First-principles data

tetragonal RuBeSi (I4mm, no. 107), temperature: 300, grain: 20 by Boltzmann equation in PET-MAD, on a structure that the potential relaxed and DFT didn't (remark: without scattering by electrons) => direction-averaged lattice thermal conductivity at 300 K from the phonon BTE with a machine-learning interatomic potential 17.15 W/(m·K), largest eigenvalue of the κl tensor at 300 K (MLIP + BTE) 19.69 W/(m·K), lowest directional lattice thermal conductivity at 300 K from the Boltzmann transport equation with a machine-learning interatomic potential 15.89 W/(m·K), κph anisotropy ratio (max/min, 300 K, MLFF + BTE) 1.24, average lattice thermal conductivity without isotope scattering at 300 K from the Boltzmann transport equation with a machine-learned interatomic potential 18.61 W/(m·K), κL along a at 300 K (MLIP, BTE) 15.89 W/(m·K)
La2WO6 (C2/c), temperature: 300 by Boltzmann equation in PET-MAD, on a structure that the potential relaxed and DFT didn't => direction-averaged lattice thermal conductivity at 300 K from the phonon BTE with a machine-learning interatomic potential 2.06 W/(m·K), largest eigenvalue of the κl tensor at 300 K (MLIP + BTE) 2.46 W/(m·K), lowest directional lattice thermal conductivity at 300 K from the Boltzmann transport equation with a machine-learning interatomic potential 1.81 W/(m·K), κph anisotropy ratio (max/min, 300 K, MLFF + BTE) 1.36, average lattice thermal conductivity without isotope scattering at 300 K from the Boltzmann transport equation with a machine-learned interatomic potential 2.06 W/(m·K), average fractional linewidth Γ/ω at T = 300 K from the phonon BTE with an ML potential 2.57 %
ScAlTiO5 (Pnma), temperature: 300 by Boltzmann equation in PET-MAD, on a structure that the potential relaxed and DFT didn't => direction-averaged lattice thermal conductivity at 300 K from the phonon BTE with a machine-learning interatomic potential 8.17 W/(m·K), largest eigenvalue of the κl tensor at 300 K (MLIP + BTE) 9.60 W/(m·K), lowest directional lattice thermal conductivity at 300 K from the Boltzmann transport equation with a machine-learning interatomic potential 7.38 W/(m·K), κph anisotropy ratio (max/min, 300 K, MLFF + BTE) 1.30, average lattice thermal conductivity without isotope scattering at 300 K from the Boltzmann transport equation with a machine-learned interatomic potential 8.18 W/(m·K), average fractional linewidth Γ/ω at T = 300 K from the phonon BTE with an ML potential 2.40 %
orthorhombic CaV2O5 (Pmmn, no. 59), temperature: 300 by Boltzmann equation in PET-OMat, on a structure that the potential relaxed and DFT didn't => direction-averaged lattice thermal conductivity at 300 K from the phonon BTE with a machine-learning interatomic potential 3.90 W/(m·K), largest eigenvalue of the κl tensor at 300 K (MLIP + BTE) 4.97 W/(m·K), lowest directional lattice thermal conductivity at 300 K from the Boltzmann transport equation with a machine-learning interatomic potential 2.63 W/(m·K), κph anisotropy ratio (max/min, 300 K, MLFF + BTE) 1.89, average lattice thermal conductivity without isotope scattering at 300 K from the Boltzmann transport equation with a machine-learned interatomic potential 3.91 W/(m·K), average fractional linewidth Γ/ω at T = 300 K from the phonon BTE with an ML potential 2.37 %